Calculated properties

According to AM05, ordered Zr2In0.5Ga0.5 [C2/m] has a near-Fermi-level density of states (DOS, window half-width ≈ 0.2 eV) of 0.770 states/eV per atom.

According to HSE, intermetallic Ce2Ru2Zn [Immm] has a theoretical bandgap of 0.00 eV.

At the r²SCAN level, intermetallic FeMn4 [I4/m] (at 4 GPa) shows a net spin moment of 0.00 μB/atom.

At the LDA level, ordered Ba0.5Sr0.5Mg2AuAg [Amm2] shows a formation energy per atom of -0.43 eV atom⁻¹.

According to HSE, manganese cobalt silicide (MnCoSi2) [P4/mmm] has an atomic volume of 10.2 Å³ per atom.

According to r²SCAN, Zr3Ta6BC2 [C2/m] has a near-Fermi-level density of states (DOS, window half-width ≈ 0.4 eV) of 0.527 states/eV per atom, a Γ-point frequency of the computational cell's topmost phonon branch of 737.7 1/cm and a mixing energy relative to ZrTa2C and ZrTa2B in the Cmmm structure of -9.554 meV atom⁻¹.

At the rVV10 level, hafnium ditelluride [I4/mmm] shows a near-Fermi-level density of states (DOS, window half-width ≈ 0.2 eV) of 1.179 states/eV per atom.

According to PET-MAD-S 1.6 (machine-learned potential), ordered Cs0.5Rb0.5KAuSb [Pm] (-1% (001) biaxial strain) has an energy relative to the unstrained structure of 0.552 meV atom⁻¹ and a half-trace of the in-plane stress tensor (compression negative) of -0.205 GPa.